{"compound": "trigonal GaAl", "space_group": "P3̄m1", "system": "ε_biax = +1.2% in the (0001) plane", "method": "PET-MAD-S 1.6 (machine-learned potential)", "energy relative to the unstrained structure [meV/atom]": 1.107, "half-trace of the in-plane stress tensor (compression negative) [GPa]": 0.866}
{"compound": "tetragonal rutile SnO₂", "system": "+2.4% biaxial strain parallel to (110), zero out-of-plane strain", "method": "rigid-ion Morse (force field)", "energy relative to the unstrained structure [meV/atom]": 22.18, "half-trace of the in-plane stress tensor (compression negative) [GPa]": 11.63}
{"compound": "tetragonal Fe₃CoNi₂", "space_group": "P4/mmm", "system": "+2% biaxial strain parallel to (001), zero out-of-plane strain", "method": "SevenNet-0 (machine-learned potential)", "energy relative to the unstrained structure [meV/atom]": 8.874, "half-trace of the in-plane stress tensor (compression negative) [GPa]": 6.085}
{"compound": "monoclinic MgCdZnO₃", "space_group": "Cm", "system": "ε_biax = +1% in the (001) plane", "method": "LDA", "energy relative to the unstrained structure [meV/atom]": 1.102, "half-trace of the in-plane stress tensor (compression negative) [GPa]": 1.363}
{"compound": "W3MoO12", "space_group": "P4/mmm", "system": "+2.4% biaxial strain in the (110) plane, other dimensions held", "method": "r2SCAN", "energy relative to the unstrained structure [meV/atom]": 26.19, "half-trace of the in-plane stress tensor (compression negative) [GPa]": 12.42}
{"compound": "hexagonal TiZrN₂", "space_group": "P6̄m2", "system": "+3% biaxial strain parallel to (101̄0), zero out-of-plane strain", "method": "PET-OMat-S (machine-learned potential)", "energy relative to the unstrained structure [meV/atom]": 33.87, "half-trace of the in-plane stress tensor (compression negative) [GPa]": 14.65}
{"compound": "PbFCl-type BaFBr", "system": "+1.2% uniaxial deformation along [110]", "method": "PBEsol", "energy relative to the unstrained structure [meV/atom]": 0.479, "uniaxial tensile stress (negative in compression) [GPa]": 0.604}
{"compound": "RuCuAl4", "space_group": "Cmmm", "system": "+1% biaxial strain in the (100) plane", "method": "PET-MAD-S 1.6 (machine-learned potential)", "energy relative to the unstrained structure [meV/atom]": 1.969, "half-trace of the in-plane stress tensor (compression negative) [GPa]": 2.271}